Calculated properties

Compound & Space group & Case & Functional & Remark & Result \\
\hline
InGaZnO4 in the amorphous state & - & In atom (neighbours O at 2.06, 2.10, 2.10, 2.28 and 2.36 Å; nearest metal Ga at 2.96 Å; 2.15 Å from the defect) at an O vacancy (charge +1; the missing O was bonded to 2 In and 1 Ga; nearest metals Ga at 1.9 Å, In at 2.1 Å, In at 3.0 Å, Ga at 3.7 Å and Ga at 3.7 Å) & HSE06 on r²SCAN geometries & not checked against measurements; a learned potential made the glass; it may ionize in a larger cell; this method's Ga and In couplings were 30 to 70% too small in two measured radicals; the isotropic part lacks core polarization; this form is never the stable one in HSE06 & isotropic ¹¹⁵In hyperfine coupling 697 MHz; principal ¹¹⁵In hyperfine value (smallest in size) 661 MHz; principal ¹¹⁵In hyperfine value (middle in size) 665 MHz; principal ¹¹⁵In hyperfine value (largest in size) 764 MHz \\
quartz (O2Si) & P3_221, No. 154 & complex of a carbon-on-silicon substitution and hydrogen in an interstitial position, charge state -1, C1 symmetry & RPBE at r²SCAN's lattice & - & bond length C-H (at the defect) 1.099 Å \\